Computed values

| Compound | Symmetry | Case | Theory | Remark | Result |
|---|---|---|---|---|---|
| Se3S | P1 | - | rev-vdW-DF2 | - | hole mass (harmonic mean over directions) 0.762 m_e; energy of mixing from Se and S in the C2221 structure 17.60 meV/atom |
| HfZrS2Se2 | C2/m | sheet, 1 layer | r2SCAN+D3(BJ) | - | hole mass (harmonic mean over directions) 0.232 m_e |
| MgNbOsGa | F-43m | - | DFT-LDA | - | hole mass (harmonic mean over directions) 0.466 m_e |
| Al2Si2S3O3 | P1 | - | DFT (PBEsol) | - | hole mass (harmonic mean over directions) 1.164 m_e; shear modulus (Hill average) 54.95 GPa; Young's modulus (Hill average) 139.4 GPa; highest zone-centre vibration of the computed cell 849.9 cm⁻¹; Poisson's ratio (Hill average) 0.268; longitudinal speed of sound in a polycrystal 7.670 km/s |
| RuAsSe | P2_1 | - | DFT-LDA | - | hole mass (harmonic mean over directions) 0.824 m_e |
| In2Se2S3 | C2/m | - | r2SCAN+D3(BJ) | - | hole mass (harmonic mean over directions) 0.371 m_e |
| O3-nickel(IV) oxide | - | two-dimensional (2D) nanosheet, 1 monolayer | TASK | - | hole mass (harmonic mean over directions) 3.815 m_e |
| molybdenum(IV) telluride (MoTe2) | P-6m2 | two-dimensional (2D) nanosheet, 2L | DFT-LDA | - | hole mass (harmonic mean over directions) 0.702 m_e |
| CsCdTlCl6 | P312 | - | DFT (PBEsol) | doubtful | hole mass (harmonic mean over directions) 7.315 m_e |
| WMoSe2Te2 | C2/m | - | r2SCAN+D3(BJ) | - | hole mass (harmonic mean over directions) 1.083 m_e |
| ordered SnS0.25Se1.75 | Cm | - | r2SCAN+D3(BJ) | doubtful | hole mass (harmonic mean over directions) 0.945 m_e |
| GaAlBAs3 | Imm2 | - | r2SCAN meta-GGA | - | hole mass (harmonic mean over directions) 0.199 m_e |
| Li4SrAs2 | R-3m | - | SCAN | - | hole mass (harmonic mean over directions) 0.390 m_e |
| oxovanadium(V) phosphate (VPO5) | P4/nmm | - | r2SCAN meta-GGA | - | hole mass (harmonic mean over directions) 1.981 m_e |
| InGaS3 | Cmc2_1 | two-dimensional (2D) nanosheet, 2L | rev-vdW-DF2 | - | hole mass (harmonic mean over directions) 1.573 m_e |
| Rb4Al3InGa2 | Imm2 | - | r2SCAN meta-GGA | doubtful: the gap is so narrow that the bands may be inverted | hole mass (harmonic mean over directions) 1.165 m_e |
| silicon(IV) selenide (SiSe2) | P-4m2 | - | LDA+SOC | doubtful | hole mass (harmonic mean over directions) 0.700 m_e |
| Hf2PtS6 | C2/m | - | r2SCAN+D3(BJ) | doubtful | hole mass (harmonic mean over directions) 0.645 m_e |
| BaHSeBr | Cmc21 | - | r2SCAN meta-GGA | - | hole mass (harmonic mean over directions) 1.683 m_e |
| Cu2ZnCdGa2S6 | P1 | - | DFT-LDA | - | hole mass (harmonic mean over directions) 0.274 m_e |
| SrMg5P4 | P-3m1 | - | DFT (PBEsol) | - | hole mass (harmonic mean over directions) 0.304 m_e; shear modulus (Hill average) 34.29 GPa; Young's modulus (Hill average) 86.50 GPa; elastic constant C11 111.0 GPa; elastic constant C12 48.76 GPa |
| ScBi4SbTe9 | Cm | - | r2SCAN+rVV10 | - | hole mass (harmonic mean over directions) 0.331 m_e |
| Cs3RbSc4S8 | R3m | - | DFT (PBEsol) | doubtful | hole mass (harmonic mean over directions) 0.546 m_e |
| Ag2Al2SSe3 | C2 | - | DFT (PBEsol) | - | hole mass (harmonic mean over directions) 0.412 m_e; shear modulus (Hill average) 17.79 GPa; Young's modulus (Hill average) 47.86 GPa; median energy of the optical transitions 5.148 eV; Poisson's ratio (Hill average) 0.345; longitudinal speed of sound in a polycrystal 3.939 km/s |
| Mg2ZnCd3Se4Te2 | Cm | - | DFT-LDA | - | hole mass (harmonic mean over directions) 0.291 m_e; energy of mixing from MgZn2Se2Te and MgCd2Se2Te in the Cmc21 structure -0.746 meV/atom |
| CoSI | C2/m | two-dimensional (2D) nanosheet, 1 monolayer | rev-vdW-DF2 | - | hole mass (harmonic mean over directions) 0.432 m_e |
| Na3Cu3P2Se8 | P1 | - | DFT (PBEsol) | doubtful | hole mass (harmonic mean over directions) 0.854 m_e |
| InAl4As3Sb2 | Cm | - | r2SCAN meta-GGA | - | hole mass (harmonic mean over directions) 0.211 m_e |
| Fr4HfTe4 | I-42m | - | r2SCAN meta-GGA | - | hole mass (harmonic mean over directions) 1.544 m_e |
| MgZnC2N4 | P2/m | - | r2SCAN meta-GGA | doubtful | hole mass (harmonic mean over directions) 0.799 m_e |
| Cu2Ga4P2SeS3 | C2 | - | r2SCAN+D3(BJ)-ATM | - | hole mass (harmonic mean over directions) 0.384 m_e; energy of mixing from CuGa2PSe2 and CuGa2PS2 in the I-4m2 structure 0.682 meV/atom |
| Cs4Pb4I3Cl9 | Pm | - | r2SCAN meta-GGA | - | hole mass (harmonic mean over directions) 1.766 m_e; energy of mixing from CsPbI3 and CsPbCl3 in the Pnma structure 17.59 meV/atom |